According to rev-vdW-DF2, an ordered monolayer of the amine C8H19N (R-NH2 → RNH2*, R = octyl) on (110) face of bare molybdenum (4.77 molecules per square nanometre, with 1 in the computational cell) (remark: this kind of calculation missed its lab check; such tilts were far too large) has a tilt of the tails from the surface normal of 31 degrees.

According to r2SCAN+rVV10, α-PbO2-type TiO2 with 2 Al for Ti and 1 O vacancy in 16 formula units (lowest arrangement found, stress-free, space group P1) (remark: not checked against measurements; the α-PbO2-type cell's phonons weren't tested) has a mean bond length of Ti of 1.935 Å, an effective coordination number of Ti of 5.4, a mean bond length of Al of 1.841 Å and an effective coordination number of Al of 4.9.

At the rev-vdW-DF2 level, CCC(CH3)CO* dissociation to CCC(CH2)CO* + H* at the (10-15) surface of ruthenium (remark: this method missed its lab check) shows an activation barrier from the adsorbed reactant of 0.86 eV.

According to LAK, Sc3MgRu2 (space group P4/mmm) (remark: not checked against measurements) has a product ρλ of resistivity and mean free path (constant mean free path, along a) of 12.8 ×10⁻¹⁶ Ω m², a product ρλ of resistivity and mean free path (constant mean free path, along c) of 12.6 ×10⁻¹⁶ Ω m² and a product ρλ of resistivity and mean free path (constant mean free path, averaged over directions) of 12.7 ×10⁻¹⁶ Ω m².

At the ωB97X-D3(BJ) level, gaseous Se(SiMe3)Cl⁻ (doublet, anion of: chloro(trimethylsilyl)selenium) shows a zero-point energy of 3.071 eV.

At the CCSD(T)//ωB97X-D3(BJ) level, the gas-phase dissociation CH2FCH=CH2 → C2H3 + CH2F (parent molecule: 3-fluoropropene) (remark: not checked against measurements) shows a bond dissociation energy at 0 K of 4.31 eV.

According to r2SCAN, the Cl–vacancy complex in W (space group Im-3m) (chlorine uptake from gaseous Cl2 at a site bordered by 9 W, counting the cost of creating the vacancy) (remark: not checked against measurements) has a solution energy (without zero-point energy) of 4.52 eV and a solution energy (with zero-point energy) of 4.54 eV.

At the HSE06-D3//r2SCAN+rVV10 level, benzene adsorbed on amorphous HfO2 with 6.7 OH per nm² (molecularly adsorbed at 0.84 per nm²) (remark: not checked against measurements; one small patch, and a learned potential made the glass) shows an adsorption energy (negative if bound) of -0.89 eV.

At the r2SCAN+rVV10 level, wurtzite GaN with Mg on 16.7% of the cation sites and Si on 16.7% of the cation sites ((0001) film at 0% biaxial strain, one quasi-random Ga32Mg8Si8N48 cell) shows an effective coordination number of N of 3.7 and a mean bond length of N of 1.904 Å.

At the r2SCAN+rVV10 level, cleavage on the (0001) plane of C (space group P63/mmc) (graphitic structure, cut between atomic planes 3.33 Å apart) (remark: not checked against measurements) shows a relaxed work of separation (both faces together, in the 1×1 cell) of 0.425 J/m², a rigid work of separation (both faces together, unrelaxed) of 0.425 J/m², a peak traction (in rigid separation) of 2.41 GPa and an opening at the peak traction of 0.52 Å.

At the r2SCAN+rVV10 on r2SCAN geometries level, an added In atom in a-SiCN:H (H content 39 at.%) (in charge state +1, EF = (E_VBM + E_CBM)/2, averaged over the most favourable site per cell) (remark: not checked against measurements; the glass is a bond-switching model; the glass settled further in some cells) shows a solution energy (against bulk In) of 1.30 eV and a solution energy (against a free In atom) of -1.34 eV.

According to rev-vdW-DF2 on r2SCAN+rVV10 geometries, one He atom in Si44N62H26 model of a-SiN:H with 20% hydrogen content (at the bottleneck of one cell, in a ring of 8 Si and 8 N atoms, centered 1.79 Å from the nearest atom of the unperturbed glass, shortest contact He–H 1.99 Å) (remark: not checked against measurements; the glass is a bond-switching model) has a barrier to permeation (highest point of the easiest path through the glass, relative to the free gas) of 0.72 eV and a barrier to diffusion (highest point of the easiest path through the glass, relative to the lowest site) of 0.64 eV.

According to HSE06, an O atom (bonded to 1 Si at 1.59 Å and 2 Hf at 2.13 to 2.47 Å; 1.0 Å into the amorphous SiO2 from the SiO2/HfO2 interface nearest the channel's upper face) in a stack of HfO2/SiO2 (IL)/Si(110) (remark: one small model of the interface) has an intrinsic-atomic-orbital (IAO) charge of O (ground state) of -0.87 e.

At the rev-vdW-DF2 level, SiCl2N(C(CH3)(NCH3))(CH3) adsorbed on Ni/Si-terminated NiSi(111) shows a net Bader charge on the adsorbate of -1.49 e, a work function change on adsorption (one adsorbate per 1.16 nm²) of -0.39 eV and a highest harmonic wavenumber of the adsorbate of 3040 cm-1.

At the rev-vdW-DF2 level, one He atom on free-standing pristine monolayer 1H-TaS2 shows a zero-point correction to the energy relative to the free gas (at the transition state for passing through) of 0.087 eV.

According to transition-state theory on r2SCAN+rVV10, the reaction [C4H9O3P]H* + Hf(NMe2)4 → [C4H9O3P]Hf(NMe2)3* + HNMe2 (Hf(NMe2)4 = tetrakis(dimethylamido)hafnium) at a full inhibitor layer of butylphosphonic acid (bound by BuPO3H2 + OH* → PC4H10O3* + H2O; 0.7 per nm²) on methylated a-SiO2 slab modeling SiOCH, bearing 2.8 Si-CH3 groups and 1.4 OH groups per nm² (A = 1.45 nm², P = 10 Pa) (remark: not checked against measurements; from a constrained structure, not a true saddle; one patch of a glass that a learned potential made; the slab may have a lower form; with estimated vibrations) has a log10 of the net rate per site in s⁻¹, ignoring competing reactions (150 °C) of 4.1, a log10 of the net rate per site in s⁻¹, ignoring competing reactions (250 °C) of 3.6 and a log10 of the net rate per site in s⁻¹, ignoring competing reactions (350 °C) of 2.4.